Calculated properties

Crystal  Space group  Case  Functional  Result
orthorhombic SrFe<sub>2</sub>O<sub>4</sub>  Pnma  gap: HSE06, wavelength: 193, thickness: 500  r²SCAN+U with independent particles and HSE06's gap  variation of the optical absorption onset with polarisation 0.23 eV; abs. coeff. (193 nm) 64.30 per μm; maximum theoretical power conversion efficiency (PCE) of a solar absorber layer 500 nm thick 3.1 %; electronic contribution to the relative permittivity at the independent-particle level 4.79; Abbe number 14.1
tetragonal Os<sub>3</sub>Al<sub>2</sub>Ge<sub>2</sub>Si  P-4n2  (001)-oriented surface  r²SCAN  surface energy γ 2.26 J m-2
monoclinic Pd<sub>2</sub>Ga<sub>2</sub>O<sub>7</sub>  P2/m  -  r²SCAN  volumetric mass density 6.54 g cm⁻³; energy above the convex hull of competing phases 13 meV/atom; crystal binding energy relative to isolated atoms 4.25 eV atom⁻¹
triclinic NaLiV<sub>2</sub>Mo<sub>2</sub>O<sub>12</sub>  P-1  -  r²SCAN+rVV10  total magnetic moment per atom 0.00 Bohr magnetons per atom